Relaxed structures from a DFT study of Al on Ga's site near the interface of Al2O3 on GaN(0001)

They can include metastable forms and reference structures, such as a clean host or a free molecule. Learned potentials proposed many of the starting structures, and made any amorphous part.

A periodic cell (Al53Ga74H4N75O79, charge +2), relaxed in r2SCAN:
285
Lattice="11.4785 0 0 -0.4415 11.47 0 -0.3313 -0.3754 23.6772" pbc="T T T"
N 7.858 5.501 0.049
N 0.791 10.089 0.04
N 8.735 2.463 0.113
N 2.521 4.007 0.077
N 10.948 4.79 0.121
N 6.535 0.175 0.233
N 0.332 1.689 0.192
N 4.746 6.266 0.172
N 6.962 8.556 0.157
N 3.901 9.366 0.189
N 1.681 7.064 0.251
N 10.04 7.836 0.297
N 9.151 10.893 0.288
Ga 5.152 1.487 0.665
Ga 2.154 2.197 0.691
Ga 7.347 3.743 0.667
Ga 4.304 4.472 0.743
Ga 2.539 10.628 0.737
Ga 8.296 0.737 0.843
Ga 10.471 3.014 0.759
Ga 1.219 5.246 0.792
Ga 9.573 6.01 0.799
Ga 6.55 6.754 0.768
Ga 3.476 7.576 0.812
Ga 0.338 8.361 0.825
Ga 5.664 9.831 0.818
Ga 10.964 11.338 0.793
Ga 8.682 9.088 0.883
N 5.183 1.441 2.666
N 2.111 2.202 2.671
N 10.503 2.973 2.719
N 7.395 3.73 2.677
N 4.304 4.49 2.712
N 1.228 5.267 2.744
N 6.529 6.788 2.734
N 2.537 10.62 2.712
N 10.956 11.372 2.744
N 8.287 0.693 2.777
N 9.614 6.019 2.758
N 3.433 7.562 2.757
N 0.355 8.33 2.765
N 8.726 9.09 2.813
N 5.649 9.855 2.761
Ga 3.431 0.933 3.338
Ga 5.642 3.213 3.328
Ga 6.509 0.184 3.364
Ga 0.355 1.695 3.355
Ga 8.73 2.484 3.366
Ga 2.548 3.973 3.356
Ga 10.944 4.747 3.384
Ga 7.844 5.498 3.357
Ga 4.763 6.271 3.354
Ga 1.67 7.045 3.399
Ga 10.065 7.803 3.396
Ga 6.96 8.567 3.402
Ga 3.871 9.355 3.367
Ga 0.795 10.105 3.408
Ga 9.182 10.884 3.395
N 6.518 0.181 5.314
N 3.417 0.931 5.301
N 0.348 1.686 5.316
N 8.742 2.47 5.324
N 5.643 3.223 5.291
N 2.535 3.986 5.317
N 10.943 4.745 5.339
N 7.853 5.521 5.311
N 4.754 6.291 5.309
N 6.972 8.586 5.346
N 3.867 9.355 5.32
N 9.185 10.881 5.344
N 1.631 7.071 5.356
N 10.105 7.819 5.355
N 0.772 10.061 5.36
Ga 5.18 1.446 5.945
Ga 4.31 4.501 5.925
Ga 6.526 6.797 5.95
Ga 3.419 7.568 5.949
Ga -0.085 -0.092 5.992
Ga 8.287 0.683 5.961
Ga 2.1 2.203 5.976
Ga 10.509 2.961 5.981
Ga 7.406 3.741 5.95
Ga 1.221 5.27 5.988
Ga 9.616 6.032 5.965
Al 0.343 8.32 5.983
Ga 8.754 9.089 5.972
Ga 5.634 9.869 5.957
Ga 2.534 10.622 5.972
N -0.069 -0.101 7.946
N 8.297 0.664 7.911
N 5.176 1.445 7.889
N 2.099 2.196 7.933
N 10.524 2.945 7.939
N 7.419 3.735 7.896
N 4.316 4.506 7.866
N 9.612 6.016 7.913
N 6.544 6.809 7.89
N 3.428 7.568 7.895
N 0.35 8.307 7.887
N 8.77 9.086 7.92
N 5.635 9.877 7.901
N 2.535 10.623 7.919
N 1.22 5.255 7.955
Ga 8.744 2.445 8.547
Ga 5.642 3.227 8.505
Ga 2.576 3.973 8.549
Ga 4.773 6.293 8.492
Ga 6.985 8.609 8.52
Ga 3.868 9.355 8.542
Ga 6.518 0.196 8.556
Ga 3.427 0.922 8.588
Ga 0.355 1.66 8.64
Ga 10.91 4.741 8.586
Ga 7.85 5.522 8.563
Ga 1.675 7.055 8.572
Ga 10.08 7.783 8.584
Ga 0.792 10.066 8.611
Ga 9.201 10.873 8.582
N 5.637 3.252 10.423
N 4.785 6.317 10.408
N 6.992 8.665 10.443
N 6.495 0.247 10.495
N 3.403 0.921 10.535
N 8.746 2.445 10.478
N 2.605 3.972 10.503
N 7.818 5.532 10.516
N 1.699 7.029 10.548
N 10.077 7.749 10.531
N 3.856 9.371 10.473
N 9.226 10.881 10.521
N 0.352 1.631 10.626
N 10.878 4.74 10.551
N 0.805 10.01 10.569
Ga 1.225 5.217 11.011
Ga 7.395 3.72 11.056
Ga 4.378 4.555 11.079
Ga 6.511 6.868 11.083
Ga 3.487 7.586 11.094
Ga 8.775 9.108 11.102
Ga 5.632 9.924 11.071
Ga 8.282 0.669 11.186
Ga 5.149 1.521 11.173
Ga 2.127 2.213 11.218
Ga 10.478 2.927 11.157
Ga 2.537 10.61 11.216
Ga 9.537 6.021 11.289
Ga 0.34 8.235 11.269
Ga -0.507 11.271 11.312
H 8.329 0.58 12.716
O 1.106 5.038 12.834
O 6.591 7.395 12.834
O 4.796 1.94 12.934
O 7.321 3.361 12.867
O 4.786 4.783 12.907
O 3.888 7.508 12.883
O 9.083 8.961 12.918
O 5.33 10.007 12.875
O 1.837 2.461 13.044
O 10.396 3.009 13.079
O 9.038 6.132 13.131
O -0.242 10.711 13.092
O 2.554 10.833 13.084
O 0.231 7.853 13.157
Al 5.606 3.309 13.749
Al 8.147 7.676 13.677
Al 0.508 3.604 13.801
Al 5.299 8.394 13.816
Al 8.727 2.908 13.895
Al 4.038 6.068 13.919
Al 0.847 6.385 13.947
Al 4.159 10.909 13.946
Al 10.573 9.203 14.086
Al 1.136 11.138 14.319
Al 2.839 2.402 14.533
O 8.657 1.329 14.739
O -0.28 5.231 14.826
O 2.44 6.198 14.757
Al 9.348 5.739 14.919
O 6.968 8.632 14.852
O 5.542 0.482 15.006
O 4.122 3.602 14.984
O 4.252 9.431 14.972
O 5.089 6.867 15.058
O 9.65 7.63 15.095
O 3.056 0.736 15.201
O 0.424 0.782 15.19
O 6.662 2.984 15.218
O 8.981 4.023 15.187
O 0.708 9.615 15.227
O 9.442 10.253 15.215
Al 10.148 0.51 15.377
O 1.362 3.147 15.358
Al 7.032 1.179 15.592
O 7.536 5.954 15.644
Al 7.959 9.652 15.946
Al 6.505 7.327 16.13
Al 7.461 4.233 16.284
Al 4.508 0.848 16.498
Al 2.433 6.508 16.503
Al 0.624 1.994 16.644
Al -0.143 5.09 16.636
O 7.259 11.107 16.563
Al 4.335 3.972 16.717
Al 4.077 9.173 16.664
O 10.321 1.477 16.836
O 2.602 8.228 16.848
O 0.745 6.549 16.861
Al 0.973 9.077 16.887
O 9.738 5.833 16.96
Al 9.617 7.618 17.024
O 7.968 8.279 17.082
O 6.148 1.455 17.204
O 3.806 2.374 17.263
O 5.914 4.538 17.352
O 3.215 5.217 17.413
O 5.33 8.064 17.351
O 10.758 8.913 17.434
O 0.023 3.587 17.516
O 3.98 10.766 17.463
O 8.495 3.834 17.774
Al 9.534 2.463 18.036
Al 7.136 0.377 18.083
O 1.517 1.41 18.127
O 1.549 9.854 18.472
Al 9.055 5.37 18.699
O 8.483 1.192 18.77
Al 3.27 2.317 18.945
O 9.69 7.225 19.005
Al 5.068 7.684 19.064
Al 10.267 9.32 19.112
Al 1.528 -0.02 19.203
Al 5.882 4.643 19.177
O 5.901 10.803 19.258
O -0.635 11.036 19.303
Al 0.303 3.478 19.386
O 2.131 3.682 19.371
Al 2.918 5.329 19.373
O 4.64 6.017 19.424
O 3.743 8.819 19.439
O 8.679 10.131 19.377
Al 4.088 10.66 19.362
O 10.553 2.209 19.499
O 10.691 4.964 19.474
O 1.658 6.648 19.451
O 3.389 0.609 19.608
Al 1.936 8.452 19.65
Al 9.858 0.511 19.685
O 4.8 3.275 19.659
O 7.52 5.213 19.704
Al -0.206 6.677 19.825
O 6.492 8.101 19.945
Al 7.106 9.695 19.871
O 0.102 8.516 20.085
O 1.573 -0.278 21.141
O 0.525 3.618 21.319
O 3.032 5.149 21.308
O 3.976 10.629 21.335
O 9.322 0.639 21.422
O 6.717 2.079 21.358
Al 5.226 2.943 21.524
O 5.796 4.769 21.546
O 2.03 8.648 21.477
O 3.406 2.291 21.566
O 8.948 3.861 21.585
Al 7.591 5.134 21.63
O 10.783 6.329 21.57
O 7.231 9.764 21.646
Al 3.161 0.462 21.663
O 8.013 6.92 21.735
Al 2.228 3.646 21.848
O 4.827 7.644 21.757
O 10.021 9.267 21.758
Al 0.467 9.593 21.756
Al 8.339 2.137 21.891
Al 10.598 4.526 21.898
Al 6.625 8.072 21.881
Al 4.472 5.899 21.975
Al 3.658 9.006 22
Al 9.621 7.531 22.141
Al 8.758 10.482 22.138
H -0.021 1.291 22.847
H 6.237 -0.229 22.888
H 1.347 6.716 22.907
N 3.088 0.512 23.655
N 5.257 2.866 23.659

A periodic cell (Al53Ga74H4N75O79), relaxed in HSE06:
285
Lattice="11.4785 0 0 -0.4415 11.47 0 -0.3313 -0.3754 23.6772" pbc="T T T"
N 7.862 5.501 0.047
N 0.793 10.09 0.041
N 8.741 2.459 0.119
N 2.524 4.008 0.083
N 10.955 4.788 0.13
N 6.539 0.174 0.24
N 0.336 1.689 0.202
N 4.746 6.269 0.175
N 6.963 8.557 0.156
N 3.903 9.367 0.192
N 1.683 7.064 0.259
N 10.045 7.834 0.292
N 9.156 10.89 0.286
Ga 5.159 1.486 0.677
Ga 2.158 2.197 0.706
Ga 7.355 3.741 0.677
Ga 2.543 10.629 0.747
Ga 10.476 3.011 0.776
Ga 4.31 4.472 0.754
Ga 1.225 5.246 0.808
Ga 9.577 6.007 0.807
Ga 6.555 6.753 0.775
Ga 3.479 7.576 0.825
Ga 0.341 8.359 0.835
Ga 5.668 9.83 0.83
Ga 10.967 11.337 0.805
Ga 8.301 0.732 0.855
Ga 8.686 9.084 0.888
N 5.184 1.445 2.668
N 2.113 2.206 2.677
N 10.503 2.975 2.726
N 7.396 3.733 2.678
N 4.306 4.494 2.716
N 6.529 6.79 2.735
N 2.538 10.624 2.715
N 10.957 11.374 2.748
N 8.289 0.694 2.781
N 1.228 5.27 2.751
N 9.614 6.021 2.759
N 3.433 7.566 2.763
N 0.354 8.334 2.767
N 8.726 9.091 2.812
N 5.649 9.857 2.766
Ga 3.431 0.939 3.345
Ga 5.64 3.219 3.334
Ga 6.508 0.188 3.369
Ga 0.354 1.699 3.362
Ga 8.727 2.488 3.372
Ga 2.548 3.981 3.364
Ga 10.942 4.752 3.39
Ga 7.841 5.503 3.362
Ga 4.761 6.277 3.36
Ga 1.668 7.051 3.405
Ga 10.064 7.807 3.401
Ga 6.958 8.57 3.407
Ga 3.869 9.361 3.375
Ga 0.795 10.109 3.413
Ga 9.18 10.886 3.401
N 6.518 0.184 5.318
N 3.419 0.934 5.305
N 0.349 1.686 5.32
N 8.74 2.472 5.328
N 5.642 3.227 5.295
N 2.536 3.991 5.322
N 10.943 4.747 5.342
N 7.852 5.523 5.314
N 4.753 6.295 5.314
N 6.975 8.588 5.349
N 3.869 9.358 5.325
N 9.185 10.882 5.347
N 1.633 7.074 5.359
N 10.107 7.82 5.357
N 0.775 10.062 5.363
Ga 5.184 1.448 5.948
Ga 4.314 4.502 5.927
Ga -0.084 -0.094 5.992
Ga 8.289 0.682 5.961
Ga 2.103 2.204 5.975
Ga 10.511 2.96 5.979
Ga 7.408 3.742 5.951
Ga 1.221 5.271 5.987
Ga 9.618 6.031 5.964
Ga 6.529 6.798 5.95
Ga 3.422 7.572 5.952
Al 0.345 8.321 5.981
Ga 8.757 9.09 5.973
Ga 5.638 9.87 5.958
Ga 2.539 10.623 5.974
N -0.073 -0.095 7.947
N 8.293 0.671 7.913
N 5.175 1.452 7.894
N 2.097 2.202 7.935
N 10.52 2.951 7.939
N 7.414 3.742 7.899
N 4.313 4.513 7.87
N 9.608 6.021 7.914
N 6.54 6.815 7.894
N 3.427 7.575 7.9
N 0.349 8.314 7.886
N 8.766 9.092 7.922
N 5.634 9.882 7.904
N 2.534 10.63 7.922
N 1.217 5.261 7.958
Ga 8.738 2.455 8.536
Ga 5.634 3.236 8.501
Ga 2.57 3.981 8.541
Ga 4.768 6.301 8.487
Ga 6.98 8.617 8.511
Ga 3.865 9.366 8.536
Ga 6.512 0.204 8.551
Ga 3.422 0.933 8.581
Ga 0.35 1.669 8.627
Ga 10.905 4.748 8.575
Ga 7.844 5.53 8.554
Ga 1.672 7.062 8.561
Ga 10.074 7.791 8.569
Ga 0.79 10.077 8.599
Ga 9.195 10.881 8.573
N 5.631 3.259 10.427
N 4.783 6.321 10.41
N 6.991 8.67 10.443
N 6.489 0.251 10.498
N 3.398 0.93 10.536
N 8.741 2.46 10.472
N 2.6 3.98 10.502
N 10.876 4.746 10.549
N 7.815 5.536 10.516
N 1.697 7.034 10.548
N 10.075 7.756 10.526
N 3.854 9.379 10.476
N 9.219 10.889 10.52
N 0.346 1.638 10.624
N 0.804 10.017 10.566
Ga 7.391 3.722 11.047
Ga 1.223 5.221 10.998
Ga 10.474 2.932 11.139
Ga 4.377 4.559 11.069
Ga 6.513 6.874 11.064
Ga 3.49 7.589 11.077
Ga 8.777 9.111 11.082
Ga 5.633 9.925 11.056
Ga 8.283 0.676 11.163
Ga 5.149 1.524 11.161
Ga 2.123 2.218 11.202
Ga 0.34 8.238 11.247
Ga 2.539 10.616 11.202
Ga 9.535 6.025 11.264
Ga -0.507 11.271 11.287
H 8.324 0.641 12.703
O 1.093 5.036 12.831
O 6.59 7.394 12.827
O 4.803 1.935 12.934
O 7.314 3.375 12.87
O 4.759 4.775 12.919
O 3.886 7.511 12.879
O 9.083 8.964 12.912
O 5.333 9.998 12.872
O 1.839 2.467 13.043
O 10.393 3.01 13.076
O 9.036 6.141 13.128
O -0.239 10.709 13.086
O 2.559 10.841 13.091
O 0.229 7.856 13.158
Al 5.599 3.305 13.741
Al 8.147 7.679 13.655
Al 0.507 3.595 13.784
Al 5.3 8.386 13.799
Al 8.721 2.907 13.882
Al 4.031 6.078 13.91
Al 0.836 6.381 13.936
Al 4.168 10.893 13.935
Al 10.575 9.208 14.06
Al 1.131 11.139 14.305
Al 2.833 2.403 14.531
O 8.653 1.335 14.747
O -0.291 5.239 14.824
O 2.43 6.202 14.754
O 6.973 8.624 14.845
Al 9.336 5.743 14.909
O 5.529 0.472 15.008
O 4.119 3.582 15.002
O 4.256 9.423 14.97
O 5.087 6.869 15.051
O 9.643 7.627 15.1
O 0.416 0.785 15.171
O 3.038 0.751 15.222
O 6.654 2.979 15.221
O 8.97 4.026 15.176
O 0.709 9.629 15.233
O 9.447 10.251 15.206
Al 10.144 0.507 15.363
O 1.347 3.148 15.356
Al 7.021 1.174 15.582
O 7.526 5.946 15.661
Al 7.969 9.641 15.93
Al 6.504 7.328 16.117
Al 7.463 4.224 16.286
Al 4.498 0.841 16.497
Al 2.422 6.49 16.504
O 7.26 11.094 16.544
Al 0.623 1.975 16.634
Al -0.162 5.066 16.627
Al 4.345 3.956 16.729
Al 4.07 9.158 16.658
O 10.327 1.447 16.834
O 2.585 8.217 16.839
O 0.749 6.495 16.892
Al 0.973 9.095 16.887
O 9.73 5.827 16.958
Al 9.616 7.61 17.018
O 7.97 8.28 17.076
O 6.15 1.432 17.198
O 3.817 2.364 17.293
O 5.327 8.055 17.347
O 5.921 4.515 17.372
O 3.232 5.214 17.411
O 10.765 8.899 17.436
O -0.011 3.558 17.508
O 3.975 10.753 17.458
O 8.507 3.821 17.77
Al 9.562 2.459 18.023
Al 7.15 0.36 18.066
O 1.499 1.396 18.121
O 1.547 9.853 18.473
O 8.496 1.181 18.748
Al 9.061 5.358 18.696
Al 3.302 2.325 18.981
O 9.694 7.217 18.999
Al 5.067 7.684 19.064
Al 10.271 9.308 19.117
Al 1.527 -0.02 19.206
Al 5.89 4.641 19.198
O 5.905 10.797 19.246
O -0.636 11.024 19.314
Al 0.307 3.471 19.384
O 2.133 3.68 19.354
O 10.706 4.961 19.449
Al 2.927 5.323 19.376
O 4.647 6.016 19.419
O 3.74 8.816 19.423
O 8.68 10.12 19.368
Al 4.086 10.654 19.356
O 10.557 2.201 19.502
O 1.67 6.646 19.461
O 3.389 0.604 19.6
Al 9.856 0.505 19.683
O 4.806 3.28 19.68
O 7.534 5.202 19.708
Al 1.935 8.449 19.652
Al -0.202 6.667 19.815
O 6.486 8.105 19.946
Al 7.108 9.693 19.874
O 0.107 8.502 20.082
O 1.577 -0.28 21.138
O 0.534 3.63 21.313
O 3.047 5.137 21.305
O 3.971 10.623 21.324
O 9.313 0.632 21.415
O 6.731 2.104 21.355
O 5.803 4.78 21.54
O 2.033 8.654 21.471
O 3.401 2.286 21.552
Al 5.237 2.951 21.563
O 8.962 3.86 21.593
O 10.775 6.318 21.557
O 7.24 9.759 21.642
Al 3.16 0.457 21.678
Al 7.6 5.132 21.655
O 8.015 6.923 21.73
O 10.026 9.263 21.748
O 4.824 7.646 21.751
Al 0.473 9.595 21.768
Al 8.344 2.139 21.909
Al 2.234 3.646 21.867
Al 10.606 4.522 21.923
Al 6.627 8.071 21.895
Al 4.475 5.899 21.99
Al 3.657 9.007 22.012
Al 9.624 7.527 22.144
Al 8.764 10.478 22.143
H 6.244 -0.232 22.898
H -0.018 1.292 22.86
H 1.35 6.715 22.918
N 3.091 0.514 23.656
N 5.258 2.869 23.658

A periodic cell (Al53Ga74H4N75O79, charge -1, net moment 1 μB), relaxed in HSE06:
285
Lattice="11.4785 0 0 -0.4415 11.47 0 -0.3313 -0.3754 23.6772" pbc="T T T"
N 7.863 5.501 0.036
N 0.793 10.09 0.032
N 8.742 2.459 0.11
N 2.525 4.008 0.076
N 10.956 4.789 0.126
N 6.963 8.557 0.149
N 6.539 0.175 0.231
N 0.336 1.689 0.193
N 4.747 6.269 0.167
N 3.904 9.368 0.187
N 1.684 7.064 0.252
N 10.046 7.835 0.285
N 9.157 10.89 0.28
Ga 5.159 1.487 0.674
Ga 2.158 2.196 0.705
Ga 7.355 3.742 0.675
Ga 2.543 10.63 0.746
Ga 10.476 3.01 0.774
Ga 4.311 4.472 0.751
Ga 1.226 5.247 0.807
Ga 9.577 6.008 0.806
Ga 6.555 6.753 0.773
Ga 3.479 7.576 0.824
Ga 0.343 8.36 0.833
Ga 5.669 9.831 0.829
Ga 10.968 11.339 0.803
Ga 8.3 0.733 0.852
Ga 8.686 9.085 0.887
N 5.184 1.447 2.661
N 2.112 2.206 2.672
N 10.502 2.975 2.721
N 7.395 3.733 2.671
N 4.306 4.494 2.71
N 1.228 5.27 2.747
N 6.529 6.791 2.73
N 2.537 10.625 2.71
N 10.956 11.375 2.743
N 8.288 0.695 2.776
N 9.613 6.022 2.755
N 3.434 7.567 2.759
N 0.353 8.335 2.763
N 8.725 9.092 2.809
N 5.649 9.858 2.762
Ga 3.431 0.94 3.345
Ga 5.639 3.219 3.334
Ga 6.507 0.189 3.37
Ga 0.354 1.7 3.362
Ga 8.726 2.488 3.372
Ga 2.548 3.981 3.364
Ga 10.941 4.752 3.39
Ga 7.84 5.503 3.362
Ga 4.761 6.276 3.361
Ga 1.668 7.052 3.405
Ga 10.063 7.808 3.402
Ga 6.957 8.571 3.408
Ga 3.869 9.361 3.375
Ga 0.795 10.11 3.413
Ga 9.179 10.887 3.402
N 6.518 0.183 5.318
N 3.419 0.933 5.304
N 0.349 1.686 5.319
N 8.739 2.471 5.327
N 5.642 3.226 5.295
N 2.537 3.991 5.321
N 10.942 4.748 5.341
N 7.851 5.523 5.314
N 4.753 6.294 5.314
N 6.973 8.587 5.349
N 3.869 9.358 5.325
N 9.185 10.882 5.347
N 1.631 7.075 5.359
N 10.106 7.82 5.357
N 0.774 10.062 5.363
Ga 4.313 4.501 5.93
Ga -0.084 -0.093 5.994
Ga 8.288 0.682 5.964
Ga 5.184 1.447 5.951
Ga 2.103 2.204 5.976
Ga 10.509 2.96 5.98
Ga 7.407 3.741 5.954
Ga 1.221 5.271 5.988
Ga 9.617 6.031 5.967
Ga 6.527 6.797 5.953
Ga 3.422 7.571 5.954
Al 0.345 8.321 5.983
Ga 8.756 9.09 5.976
Ga 5.637 9.87 5.961
Ga 2.538 10.623 5.975
N 8.291 0.671 7.918
N 5.173 1.452 7.899
N 2.095 2.202 7.938
N 10.517 2.951 7.942
N 7.411 3.742 7.905
N 4.311 4.513 7.875
N 9.607 6.022 7.918
N 6.538 6.815 7.899
N 3.425 7.575 7.905
N 0.346 8.314 7.889
N 8.764 9.092 7.927
N 5.632 9.883 7.91
N 2.533 10.63 7.925
N -0.075 -0.095 7.951
N 1.215 5.262 7.961
Ga 8.736 2.455 8.539
Ga 5.633 3.236 8.506
Ga 2.568 3.981 8.544
Ga 4.766 6.301 8.49
Ga 6.978 8.618 8.514
Ga 3.863 9.365 8.539
Ga 6.51 0.205 8.556
Ga 3.42 0.932 8.583
Ga 0.348 1.67 8.629
Ga 10.904 4.747 8.578
Ga 7.842 5.531 8.557
Ga 1.669 7.061 8.564
Ga 10.073 7.791 8.573
Ga 0.788 10.077 8.602
Ga 9.193 10.882 8.576
N 5.63 3.258 10.436
N 4.781 6.321 10.416
N 6.989 8.67 10.449
N 6.486 0.252 10.507
N 3.398 0.928 10.543
N 8.739 2.459 10.479
N 2.599 3.978 10.509
N 7.813 5.536 10.523
N 10.073 7.755 10.534
N 3.853 9.378 10.483
N 9.217 10.888 10.526
N 0.344 1.636 10.632
N 10.873 4.745 10.557
N 1.695 7.032 10.556
N 0.802 10.016 10.574
Ga 1.221 5.218 11.001
Ga 10.473 2.931 11.141
Ga 7.391 3.722 11.051
Ga 4.374 4.559 11.073
Ga 6.511 6.874 11.065
Ga 3.487 7.588 11.08
Ga 8.776 9.11 11.083
Ga 5.631 9.925 11.059
Ga 8.281 0.675 11.166
Ga 5.145 1.525 11.168
Ga 2.12 2.217 11.202
Ga 2.537 10.615 11.205
Ga 9.535 6.023 11.268
Ga 0.339 8.237 11.251
Ga -0.508 11.27 11.29
H 8.317 0.641 12.707
O 1.093 5.031 12.838
O 6.583 7.392 12.833
O 4.795 1.939 12.946
O 7.312 3.375 12.879
O 4.759 4.777 12.928
O 3.882 7.511 12.887
O 9.079 8.964 12.919
O 5.333 9.995 12.879
O 1.838 2.461 13.048
O 10.392 3.005 13.086
O 9.028 6.141 13.139
O -0.242 10.704 13.093
O 2.558 10.842 13.1
O 0.224 7.856 13.171
Al 5.599 3.309 13.745
Al 8.142 7.679 13.655
Al 0.509 3.587 13.785
Al 5.296 8.383 13.801
Al 8.722 2.907 13.883
Al 4.027 6.077 13.915
Al 0.832 6.377 13.937
Al 4.169 10.889 13.937
Al 10.572 9.205 14.061
Al 1.129 11.141 14.304
Al 2.838 2.403 14.53
O 8.649 1.337 14.753
O -0.296 5.241 14.83
O 2.425 6.202 14.761
Al 9.332 5.744 14.913
O 6.969 8.622 14.851
O 5.524 0.469 15.013
O 4.117 3.585 15.011
O 4.254 9.419 14.975
O 5.083 6.866 15.058
O 9.64 7.628 15.108
O 0.412 0.789 15.165
O 3.033 0.757 15.235
O 6.647 2.979 15.23
O 8.965 4.026 15.18
O 0.71 9.635 15.24
O 9.445 10.25 15.211
Al 10.141 0.506 15.359
O 1.348 3.149 15.36
Al 7.016 1.174 15.585
O 7.521 5.944 15.671
Al 7.968 9.638 15.933
Al 6.5 7.327 16.12
Al 7.46 4.222 16.293
Al 4.492 0.841 16.501
Al 2.417 6.486 16.509
O 7.255 11.091 16.544
Al 0.623 1.968 16.629
Al -0.168 5.059 16.629
Al 4.347 3.954 16.736
Al 4.065 9.155 16.661
O 10.327 1.437 16.834
O 2.579 8.214 16.842
O 0.748 6.478 16.911
Al 0.973 9.105 16.89
O 9.725 5.827 16.96
Al 9.615 7.61 17.021
O 7.968 8.28 17.08
O 6.147 1.429 17.202
O 3.819 2.365 17.304
O 5.325 8.055 17.349
O 5.922 4.513 17.381
O 3.235 5.215 17.414
O 10.767 8.898 17.439
O -0.027 3.547 17.505
O 3.973 10.75 17.458
O 8.509 3.819 17.772
Al 9.571 2.461 18.019
Al 7.152 0.359 18.066
O 1.491 1.388 18.114
O 1.549 9.857 18.473
O 8.499 1.184 18.743
Al 9.062 5.357 18.695
Al 3.316 2.331 18.996
O 9.695 7.221 18.998
Al 5.067 7.684 19.065
Al 10.268 9.304 19.121
Al 1.526 -0.019 19.205
Al 5.893 4.645 19.208
O 5.906 10.796 19.244
O 2.133 3.68 19.344
O -0.637 11.02 19.315
Al 0.308 3.469 19.383
O 10.711 4.963 19.436
Al 2.929 5.323 19.374
O 4.648 6.017 19.417
O 3.74 8.816 19.415
O 8.677 10.121 19.353
Al 4.086 10.654 19.355
O 10.559 2.198 19.502
O 1.676 6.646 19.462
O 3.39 0.605 19.593
Al 9.856 0.503 19.677
O 4.81 3.282 19.682
O 7.539 5.207 19.706
Al 1.938 8.45 19.65
Al -0.198 6.666 19.81
O 6.489 8.104 19.94
Al 7.11 9.692 19.87
O 0.111 8.499 20.076
O 1.579 -0.279 21.131
O 6.735 2.108 21.343
O 0.536 3.634 21.305
O 3.05 5.134 21.297
O 3.972 10.623 21.316
O 9.311 0.63 21.407
O 3.397 2.286 21.537
O 5.807 4.784 21.527
O 10.775 6.317 21.549
O 2.037 8.657 21.465
Al 5.242 2.951 21.569
O 8.966 3.861 21.584
O 7.242 9.759 21.635
Al 3.16 0.456 21.677
Al 7.605 5.134 21.657
O 8.018 6.926 21.723
O 4.824 7.647 21.74
O 10.025 9.264 21.732
Al 0.475 9.597 21.766
Al 8.346 2.14 21.905
Al 2.233 3.646 21.868
Al 10.608 4.522 21.925
Al 6.628 8.072 21.894
Al 4.476 5.9 21.986
Al 3.659 9.009 22.013
Al 9.627 7.527 22.14
Al 8.764 10.479 22.142
H 6.243 -0.232 22.89
H -0.018 1.291 22.851
H 1.349 6.715 22.911
N 3.092 0.513 23.646
N 5.257 2.87 23.643
